r2SCAN+rVV10 gives NbNiSn(110) surface in F4̄3m, cubic (6.3 Å thick film) a vacuum work function of 4.65 eV.
HISS+SOC predicts that Au₂ZnAl₂(010) surface in Pmmn, orthorhombic (8.7 Å thick film) has a density of electronic states g(E) within roughly 0.2 eV on either side of the Fermi level of 0.280 states/eV per atom.
DFT (LDA) predicts that Cr3Si-type Nb₃Rh has a density of electronic states g(E) within roughly 0.4 eV on either side of the Fermi level of 0.935 states/eV per atom.
DFT-PBEsol predicts that the point defect V(P)⁰ (site 5 of 6) in Al₇P₆As in R3m, rhombohedral (56 atoms per supercell) (remark: doubtful: the moment doesn't fit the electron count, so bands are partly filled on this k-mesh) has a net magnetic moment of the simulation cell (spin only) of 0.778 μ_B and a highest spin magnetic moment among all atomic sites of 0.065 μ_B.
GW (G₀W₀@r2SCAN) gives the point defect Ge(Sn)⁰ (3-fold site) in SnGe₃S₂Se₂ in Cm, monoclinic (32 atoms per supercell) a theoretical largest energy gap near the Fermi level of 1.356 eV and a theoretical occupied-unoccupied gap of 1.356 eV.
DFT-PBEsol predicts that Cr₂CoGe in F4̄3m, cubic (remark: doubtful) has a lattice parameter a of 5.694 Å.
PBEsol+D3 predicts that Be₂ZnHgS₄ in Pm, monoclinic has a cell volume per atom of 17.3 A^3/atom.
DFT-r2SCAN gives the point defect Bi(Se) in KLi₂SbSe₄ in I4̄2m, tetragonal (1/16 substitution) (remark: doubtful) a net magnetic moment of the simulation cell (spin only) of 0.333 μ_B and a highest spin magnetic moment among all atomic sites of 0.104 μ_B.
DFT-HSE06 gives the point defect N(O) (next to 1 B and 1 P) in BaBPO₅ in P3₁21, trigonal (1/15 substitution) a theoretical largest energy gap near the Fermi level of 4.692 eV, a theoretical occupied-unoccupied gap of 2.847 eV, a net magnetic moment of the simulation cell (spin only) of 1 μ_B and a highest spin magnetic moment among all atomic sites of 0.548 μ_B.
DFT-PBEsol gives the point defect Au(S) (site 2 of 3) in V₅S₈ in C2/m, monoclinic (1/16 substitution) (remark: doubtful: it relaxed to a cell whose proportions differ from the given one's by over 8%) a density of electronic states g(E) within roughly 0.4 eV on either side of the Fermi level of 0.651 states/eV per atom, a spin polarization P close to the Fermi level of 14.42 %, a net magnetic moment of the simulation cell (spin only) of 2.43 μ_B and a highest spin magnetic moment among all atomic sites of 1.327 μ_B.
DFT-HSE06 predicts that the (010) surface of K2HgTe2 in C2/m (10.6 Å film) has a theoretical minimum vertical band gap of 2.502 eV.
r2SCAN+SOC gives L10 NbIr(101) surface (4.6 Å thick film) (remark: doubtful: it includes the strain energy of another functional's geometry) a surface energy σ of 2.22 J/m².
DFT-HSE06 gives Cs₂SrSn₂Se₄ in C2/m, monoclinic a lattice parameter a of 18.52 Å, a unit-cell parameter b of 4.290 Å and a c-axis length of 9.153 Å.
DFT-PBEsol predicts that La₂Fe₃CoAs₂N₂ in Cm, monoclinic has an average distance between each Co atom and its closest neighbour of 1.787 Å and an average distance between each Fe atom and its closest neighbour of 1.757 Å.
DFT (LDA) predicts that a free-standing 2D crystal of SiSe₂ in P4̄m2, tetragonal (3-layer stack) has a theoretical minimum vertical band gap of 1.007 eV.
BLYP predicts that Ru₂Co(112̄0) surface in P6̄m2, hexagonal (6.6 Å thick film) has a density of electronic states g(E) within roughly 0.2 eV on either side of the Fermi level of 1.562 states/eV per atom, a spin polarization P close to the Fermi level of -17.15 % and a highest spin magnetic moment among all atomic sites of 1.694 μ_B.
r2SCAN+SOC gives the point defect V(Pt)⁰ (site 1 of 5) in Pt₁₂AuSb₃ in P4/mmm, tetragonal (32 atoms per supercell) a density of electronic states g(E) within roughly 0.4 eV on either side of the Fermi level of 0.455 states/eV per atom.
DFT-HSE06 predicts that the point defect Znᵢ⁰ in Cd₃Zn₂SSe₄ in Cm, monoclinic (30 atoms per supercell) has a theoretical largest energy gap near the Fermi level of 0.889 eV and a theoretical occupied-unoccupied gap of 0.889 eV.
r2SCAN+D3(BJ) predicts that PdNb₂S₄Se₂ in C2/m, monoclinic has a lattice parameter a of 12.14 Å, a unit-cell parameter b of 3.301 Å, a c-axis length of 9.953 Å, a ρ_calc of 5.304 g/cc, a mean nearest-neighbour distance of 2.425 Å and an angle between the a and c axes of the conventional cell of 114.8 degrees.
DFT-HSE06 gives Cd₄ZnS₄Se(112̄0) surface in R3m, rhombohedral (8.2 Å thick film) a theoretical minimum vertical band gap of 2.653 eV.
DFT-r2SCAN gives Al substituting for Fe (site 1 of 3) in Fe3PtPdNi11 in Pmm2 (1 in 6) a density of electronic states g(E) within roughly 0.4 eV on either side of the Fermi level of 0.787 states/eV per atom, a spin polarization P close to the Fermi level of -62.46 %, a net magnetic moment of the simulation cell (spin only) of 32.02 μ_B and a highest spin magnetic moment among all atomic sites of 3.259 μ_B.
WC gives Zr₈N₃O₂(100) surface in C2/m, monoclinic (15.6 Å thick film) (remark: doubtful: it includes the strain energy of another functional's geometry) a surface energy σ of 1.96 J/m².
DFT-HSE06 predicts that the (11-20) surface of Al5As2Sb3 in R3m (4.2 Å film) has a VBM depth below vacuum of 5.76 eV.
MACE-MPA-0 (machine-learned potential) gives Pd₇In₃ in C2/m, monoclinic a lowest optical phonon frequency at Γ (imaginary shown as negative) of 56.37 cm-1.
Stillinger-Weber (force field) predicts that Cd₂Zn₃Hg₃S₂Te₆ in C2, monoclinic has a cell volume per atom of 29.3 A^3/atom.
DFT-r2SCAN predicts that a neutral Ni-on-Ti antisite in TiNi2Ga in P4/mmm (32-atom cell, from the pure elements) has a ΔE_f of 0.63 eV.
HSE12s predicts that BaCuGa₂ in Cmcm, orthorhombic has a density of electronic states g(E) within roughly 0.2 eV on either side of the Fermi level of 0.403 states/eV per atom.
DFT-PBEsol predicts that Ba₂NF(101̄0) surface in R3̄m, rhombohedral (3.4 Å thick film) (remark: doubtful: the gap is so narrow that the bands may be crossed or inverted) has a theoretical minimum vertical band gap of 0.607 eV.
r2SCAN+SOC predicts that V substituting for Nb in Nb3In in Pm-3n (1 in 24) (remark: doubtful: it includes the strain energy of another functional's geometry) has a substitution energy E_sub of 0.39 eV.
DFT-PBEsol predicts that ScAlN₂ in P4̄m2, tetragonal has a theoretical band gap E_g of 2.08 eV.
DFT-PBEsol gives In2TeS in Pmn21 an average distance from Te to its 3 nearest neighbors of 2.854 Å.
r2SCAN+D3(BJ) gives the point defect V(Hf)⁰ (next to 6 Se) in Hf₂Sn₂S₃Se₅ in P3m1, trigonal (36 atoms per supercell) an average outward displacement of the defect's nearest neighbors of -0.128 Å and a maximum host-atom displacement Δr_max of 0.187 Å.